DFT results

Within TASK, orthorhombic tin(II) oxide (space group Pmn2₁) is found to have a conduction-band effective mass of 0.37 m_0.
Within RPA@r²SCAN, MgZnC (space group P4/nmm) (1 + 1 superlattice) is found to have an E_form of 0.3 eV per atom.
Ca2La2Zn2Al (space group R3m) (4 + 4 superlattice) was studied in HISS, where its average volume per atom equals 30 A^3/atom.
orthorhombic Pt₂Rh₂CuAl₃ (space group Pmmm) (1 + 1 superlattice) was studied in MACE-MPA-0 (machine-learned potential), where its E_form equals -0.9 eV per atom.
Within r2SCAN, monoclinic Sr₂Li₂BiSbTe₆ (space group Pm) (1 + 1 superlattice) is found to have an E_form of -1.0 eV per atom.
Within SevenNet-0 (machine-learned potential), orthorhombic Nb₂V₂CrMoAl₂ (space group Pmn2₁) (2 + 2 superlattice) is found to have an average volume per atom of 15 A^3/atom.
monoclinic Ca₂ZnCdP₂ (space group P2/m) (2 + 2 superlattice) was studied in PBEsol, where its G_Hill equals 29.66 GPa, its Hill-averaged Young's modulus equals 76.31 GPa, its median of the optical transition energies equals 3.215 eV, its isotropic Poisson ratio (VRH) equals 0.286, its vL (polycrystal) equals 4.969 km/s and its polycrystalline transverse sound velocity equals 2.718 km/s.
HfTi2AlN (space group Cmcm) was studied in optB86b-vdW, where its computed Eg equals 0.0 eV.
Within HSE06, monoclinic Al₂TeSSe (space group Cc) is found to have an E_form of -0.9 eV per atom.
Within PET-MAD-S 1.6 (machine-learned potential), orthorhombic Hf₂Zr₄Pt₃Rh₃ (space group Pmmn) (2 + 2 superlattice) is found to have a bulk elastic modulus of 164 GPa.
trigonal HfZrNi₂Au₂Al₂ (space group P3̄m1) (2 + 2 superlattice) was studied in PET-OMat-S (machine-learned potential), where its average volume per atom equals 17 A^3/atom.
tetragonal Ti₄CO₂N (space group P4/mmm) (2 + 2 superlattice) was studied in SevenNet-0 (machine-learned potential), where its E_form equals -1.9 eV per atom.
Within SevenNet-0+D3(BJ) (machine-learned potential), monoclinic HfTiZr₂S₂Se₆ (space group Pm) (1 + 1 superlattice) is found to have a bulk elastic modulus of 32 GPa.
Within r²SCAN+D3(BJ), a free-standing 2D crystal of In₂SeS (remark: doubtful) is found to have an ionization potential (IP) of 6.3 eV.
NiGe2 (space group Fm-3m) was studied in r2SCAN, where its average volume per atom equals 15 A^3/atom.
Within PBEsol, orthorhombic CaPb₂Te₃ (space group Immm) is found to have a conduction-band effective mass of 0.15 m_0.
Within r2SCAN, orthorhombic Ca₄Pt₄AlCd (space group Pmmm) (1 + 1 superlattice) is found to have an average volume per atom of 22 A^3/atom.
Within HSE06, tetragonal Y₂Co₃RuSi₄ (space group P4̄m2) is found to have a mean density of states in a window of roughly ±0.4 eV centred on EF of 0.363 states/eV per atom and an electron spin polarization in an energy window around EF of 15.07 %.
Within PBEsol, monoclinic Nb₂V₂Pt (space group P2/m) (1 + 1 superlattice) is found to have a mean density of states in a window of roughly ±0.4 eV centred on EF of 1.147 states/eV per atom.
Within PBEsol, cubic TiNbCo₄ (space group F4̄3m) (1 + 1 superlattice) is found to have an E_form of -0.2 eV per atom.
Within r2SCAN, orthorhombic Cr₄CoNiB₄ (space group Pmmn) (2 + 2 superlattice) is found to have a mean density of states in a window of roughly ±0.4 eV centred on EF of 0.650 states/eV per atom.
Within PBEsol, monoclinic Nb₄Te₄SeS (space group Cm) (1 + 1 superlattice) is found to have a mean density of states in a window of roughly ±0.4 eV centred on EF of 0.399 states/eV per atom.
Within PBEsol, Hf2TaNbMn4 (space group P4/mmm) (1 + 1 superlattice) is found to have a magnetic moment per atom of 0.1 μB per atom.
Within PBEsol, antiperovskite Sc3InC (space group Pm-3m) is found to have an average volume per atom of 18 A^3/atom.
cubic Zr₄C (space group Pm3̄m) was studied in PET-OMAD-S (machine-learned potential), where its E_form equals -0.3 eV per atom.
tetragonal TaWN (space group P4/nmm) was studied in PET-OMat-S (machine-learned potential), where its bulk elastic modulus equals 317 GPa.
rhombohedral LaNiCu₂ (space group R3m) was studied in OFR2, where its computed Eg equals 0.0 eV.
tetragonal MnFe₃ (space group P4/mmm) was studied in LDA, where its magnetic moment per atom equals 1.7 μB per atom.
orthorhombic BaSrMgZnSi₂ (space group Pmm2) (1 + 1 superlattice) was studied in PET-OMAD-S (machine-learned potential), where its Debye characteristic temperature from elastic data equals 286.6 K.
Within GFN1-xTB (tight binding), Ti4CN (space group Pmma) (2 + 2 superlattice) is found to have an average volume per atom of 12 A^3/atom.
Within SCAN, YNi2Sb (space group P63/mmc) is found to have a computed Eg of 0.0 eV.
orthorhombic Hf₂Ti₂In₂AlGa (space group Pmm2) (2 + 2 superlattice) was studied in PBEsol, where its E_form equals -0.3 eV per atom.